Simulation summary

- surface reaction HCN_ads → CH_ads + N_ads on single-crystal Ni(111): r²SCAN+rVV10//rev-vdW-DF2 (remark: not checked against measurements) energy of reaction with all species adsorbed separately 0.30 eV
- Lu₅Sn₃ [#193], geometry optimized at the r²SCAN level: HSE06 + Boltzmann transport with a constant mean free path (remark: the same calculation in r2SCAN missed its lab check; may not be converged) apparent carrier density 1/(e·abs(⟨R_H⟩)) at 295 K 0.761 ×10²² cm⁻³, μ_H(295 K) per nm of mean free path 2.10 cm² V⁻¹ s⁻¹
- InGaZnO₄ in the amorphous phase, In atom (neighbours O at 2.12, 2.13, 2.16, 2.21, 2.33 and 2.52 Å; nearest metal Zn at 3.05 Å), defect-free, melt-quenched sample 6: LAK ΔSCF on r²SCAN geometries (remark: not checked against measurements; a learned potential made the glass) ΔBE(In 3d) relative to the In mean in the defect-free film 0.35 eV
- AlMe3 adsorbed on β-Si3N4(0001) with 6.0 NH2 and 6.0 NH per nm², coverage 0.67 per nm², intact: rev-vdW-DF2//r²SCAN+rVV10 (remark: not checked against measurements) ΔE_ads relative to ½ Al2(CH3)6(g) -0.85 eV
- 1T-HfS₂, Cᵢ: r²SCAN+rVV10 (remark: the spin is unsure; a lower state may be missing) unpaired electron number in the q = +4 state 0.0, unpaired electron number in the q = +2 state 0.0, unpaired electron number in the q = +1 state 1, unpaired electron number in the q = -1 state 1, unpaired electron number in the q = -2 state 0.0, C local moment for q = +1 (PAW sphere) 0.19 μ_B
- amorphous In-Ga-Zn-O (In:Ga:Zn = 3:1:2), O atom (neighbours Zn at 1.92 Å (which has 4 O), Zn at 2.08 Å (4 O), In at 2.17 Å (6 O), In at 2.24 Å (5 O); 1.94 Å from the defect) at an O vacancy (charge +2; the missing O was bonded to 2 In and 1 Zn; nearest metals Zn at 2.0 Å, In at 2.3 Å, In at 2.6 Å, Ga at 3.2 Å and Zn at 3.3 Å): LAK on r²SCAN geometries (remark: such values missed their lab check; a learned potential made the glass) electric quadrupole coupling constant C_Q of the O-17 nucleus 2.43 MHz, η (EFG) 0.16
- solid-state W(C₅H₅)(CO)₃H, P21/c molecular crystal with 4 formula units in the primitive unit cell: rev-vdW-DF2 average W-C bond distance 2.215 Å, smallest intermolecular O–H separation 2.43 Å, smallest intermolecular O–C separation 3.02 Å, shortest nonbonded H...H distance between molecules 2.31 Å, smallest intermolecular W–O separation 3.94 Å
- clean (110) facet of W, reaction PhPO3H2 → C6H6O3P* + H* (by O-H scission; PhPO3H2 = phenylphosphonic acid), 1.13 nm² of surface per supercell: r²SCAN+rVV10 O–H separation at the saddle point for the bond that breaks 1.16 Å, lower limit on the imaginary-mode wavenumber at the TS 889 cm⁻¹, zero-point correction to the TS energy referenced to the separated reactants -0.27 eV
- 4H-SiC [P63mc], Mg on Si's site next to interstitial H, 4H polytype, charge +1, spin 1, on the quasi-cubic site of Si, about Cs symmetry, nucleus: Si with 4 C at 1.85 to 1.90 Å, 3.74 Å from the atom with the most spin: r²SCAN on HSE06 geometries local spin population from Voronoi analysis -0.002 electrons
- the gas-phase ion-pair formation e⁻ + 2-C5F8 → CF3CF2CCCF2⁺ + F⁻ + e⁻, parent molecule: octafluoro-2-pentyne: B2GP-PLYP-D3(BJ)//ωB97X-D3(BJ) (remark: not checked against measurements) E_th (thermochemical, 0 K) 10.03 eV
- an isolated pair of neutral Mg and Au atoms, lowest electronic state found: scalar-relativistic r²SCAN energy of the highest occupied orbital at an internuclear distance of 2 Å -4.24 eV, energy of the highest occupied orbital at an internuclear distance of 2.2 Å -4.40 eV
- W(CO)₆ adsorbed on the fluorinated α-Al₂O₃(0001) surface with a bridging F density of 15.3 nm⁻², not dissociated, surface concentration 0.73E14 cm-2: r²SCAN+rVV10 min. nonbonded d(O···Al), O in adsorbate, Al in surface 3.37 Å
- the gas-phase dissociative electron attachment e⁻ + GeF3Cl → GeF2Cl⁻ + F: r²SCAN-D4//ωB97X-D3(BJ) (remark: not checked against measurements) E_th (thermochemical, 0 K) 1.46 eV
- α-quartz SiO2 [P3221], P on O's site, charge +1, spin 1, about C1 symmetry, nucleus: O with 2 Si at 1.59 to 1.64 Å, 3.09 Å from the atom with the most spin: r²SCAN on HSE06 geometries (remark: the ground state is unsure) ¹⁷O quadrupole coupling constant -4.93 MHz, local spin population from Voronoi analysis 0.052 electrons
- gas-phase reaction [BH2(OiPr)]2 → 2 BH2(OiPr): CCSD(T)//PBE0-D3(BJ) (remark: not checked against measurements) dissociation enthalpy ΔH at 298 K 51.2 kJ mol⁻¹
- clean Si(001)-2×1, reaction Ge2H6(g) → Ge2H5* + H* (dissociative adsorption; Ge2H5 goes to the Ge atom and H to the Si atom) at neighbouring atoms of two dimers in one row (bare Si and bare Ge), 2.36 nm² cell: transition-state theory on rev-vdW-DF2//r²SCAN+rVV10 (remark: r2SCAN+rVV10 missed its lab check on barriers) log10 of the surface reaction rate constant in s⁻¹, starting from the adsorbed state, at 800 °C 10.4, log10 of the surface reaction rate constant in s⁻¹, starting from the adsorbed state, at 1000 °C 10.6